Computed values

## diamond (C), Ga at a substitutional site (GaC), charge state -1, free-carrier scattering neglected, defect concentration 1 × 10²⁰ cm⁻³, T = 300 K, RTA
r2SCAN + T-matrix and Boltzmann transport results
remark: this method missed its lab check on dopants that give free carriers
phonon frequency (below which 50% of the heat is carried): 6.5 THz
phonon mean free path (below which 50% of the heat is carried): 220 nm

## iridium–platinum neutral-atom pair in isolation, lowest-lying state found, classical elastic scattering, repulsive part of the interaction, Pt initially at rest, vs. Ir lab kinetic energy
scalar-relativistic r2SCAN results
remark: not checked against measurements
nuclear stopping cross section (at 199 eV): 536 eV Å²
nuclear stopping cross section (at 596 eV): 1100 eV Å²
nuclear stopping cross section (at 1985 eV): 2240 eV Å²
nuclear stopping cross section (at 5956 eV): 3950 eV Å²

## amorphous indium gallium oxide with an atomic In:Ga ratio of 3:1, O atom (bonded to 2 In and 1 Ga; to 2 In and 2 Ga without the defect; 2.57 Å from the defect) at an O vacancy holding one H (charge -1; as H on metal; the missing O was bonded to 3 In and 1 Ga; nearest metals In at 2.1 Å, Ga at 2.2 Å, In at 2.5 Å, In at 2.7 Å and In at 3.7 Å)
LAK on r2SCAN geometries results
remark: such values missed their lab check; a learned potential made the glass; it may ionize in a larger cell; metals trap two of the electrons, and in HSE06 such forms are almost never as stable as charge +1
quadrupole coupling C_Q of ¹⁷O: 5.15 MHz

## H-terminated Si(111) (one H per top-layer Si atom), C atom (in C5H3F6O2; bonded to H and 2 C) of reacted hexafluoroacetylacetone (enol) (turned into C5H3F6O2 (with H from the slab, on Si)), coverage 0.87 × 10¹⁴ cm⁻²
PBEsol ΔSCF on r2SCAN+rVV10 geometries results
remark: its lab check passed, but had no case like this; other products may be lower
core-level C 1s binding energy (from the vacuum level of the adsorbate-free surface, calibrated to one measured line): 289.44 eV

## wurtzite GaN with Ca on 8.33% of the cation sites and Ti on 8.33% of the cation sites, stress-free, one quasi-random Ga40Ca4Ti4N48 cell
HSE06 hybrid DFT results
remark: not checked against measurements
electromechanical coupling kt²: 3.7 %

## fcc Ir (Fm-3m), N_{i} migration, path: the lowest for long-range travel
DFT (PBEsol) results
remark: this method missed its lab check
migration barrier at a hydrostatic volume change of -1.5%: 2.140 eV
migration barrier at a hydrostatic volume change of +1.5%: 2.104 eV
migration barrier at -2% biaxial strain in the (111) plane in the most favourable orientation: 1.992 eV
migration barrier at +2% biaxial strain in the (111) plane in the most favourable orientation: 1.845 eV
migration barrier at +1% strain under uniaxial stress along [100] in the most favourable orientation: 2.079 eV

## amorphous In-Ga-Zn oxide (In:Ga:Zn = 3:1:2), In atom (bonded to 5 O at 2.07 to 2.41 Å), defect-free, quenched sample 4
r2SCAN with semicore states results
remark: such values missed their lab check, which had only other elements; a learned potential made the glass; the sign means little, as η is near 1
quadrupole coupling C_Q of ¹¹⁵In: 306 MHz

## a-Al2O3 with an OH site density of 7.2 sites/nm², reaction SiH3Me → SiH2Me* + H* (SiH3Me = methylsilane), slab cell with a surface area of 1.11 nm²
ωB97M-V//r2SCAN+rVV10 results
remark: r2SCAN+rVV10 missed its lab check on barriers; includes a surface proton's move; one patch of a glass that a learned potential made; the slab has a lower form
activation barrier (from the adsorbed state): 1.13 eV

## clean (110) surface of tungsten, tetrakis(dimethylamido)zirconium adsorbed, slab cell with a surface area of 1.13 nm²
RPBE//r2SCAN+rVV10 results
remark: not checked against measurements
molecular adsorption energy (negative if bound): -0.32 eV

## the gas-phase reaction AlMe2(iBu) → AlHMe2 + Me2C=CH2
transition-state theory on ωB97M(2)//PBE0-D3(BJ) results
remark: not checked against measurements
log10 of the high-pressure rate constant in s⁻¹ (200 °C): -0.3
log10 of the high-pressure rate constant in s⁻¹ (300 °C): 2.0
log10 of the high-pressure rate constant in s⁻¹ (400 °C): 3.6

## the gas-phase reaction SiMe3(OtBu) → SiMe3(OH) + Me2C=CH2
PBE0-D3(BJ) results
remark: not checked against measurements
activation enthalpy at 298 K (one step): 231.3 kJ/mol
activation entropy at 298 K and 1 bar (one step): 16 J/(mol K)

## pristine palladium (111) substrate, Si atom (in C3H9Si; bonded to 3 C, and to Pd of the surface) of the adsorbed product of the step SiMe3(NMe2) → SiMe3* + NMe2*, coverage 0.95 × 10¹⁴ cm⁻²
RPBE ΔSCF on r2SCAN+rVV10 geometries results
remark: its lab check passed, but had no case like this; the product may have lower forms
core-level Si 2p3/2 binding energy (from the Fermi level, calibrated to one measured line): 99.29 eV

## bare Cu(111), acetone adsorbed, 0.88 nm² cell, gas at 10 Pa
transition-state theory on rev-vdW-DF2//r2SCAN+rVV10 results
remark: this method missed its lab check on desorption
log10 of the equilibrium fractional coverage by the intact molecule, ignoring reactions (250 °C): -8.1

## elementary step SiHCH2CHCH2* → CH2CHCH2* + SiH* on Si-terminated IrSi(011) (b < a < c setting)
rev-vdW-DF2 results
remark: this method missed its lab check
activation barrier from the adsorbed reactant: 0.66 eV

## cubic SrTiO3 (Pm-3m), C substituting for Ti (CTi)
DD-RSH-CAM results
distance from the C atom to its nearest neighbour, O (charge +4): 1.26 Å
displacement of the C atom from the lattice site (charge +4): 1.07 Å
distance from the C atom to its nearest neighbour, O (charge 0): 1.27 Å
displacement of the C atom from the lattice site (charge 0): 1.04 Å

## pristine (110) facet of Mo, ordered monolayer of the carboxylic acid C13H10O2 (R-COOH → RCOO* + ½ H2, R = biphenyl-4-yl), areal density 4.09 nm⁻², 2-molecule supercell
optB88-vdW on rev-vdW-DF2 geometries results
remark: not checked against measurements; noisy by about 0.05 eV
work function of the uncoated surface: 4.85 eV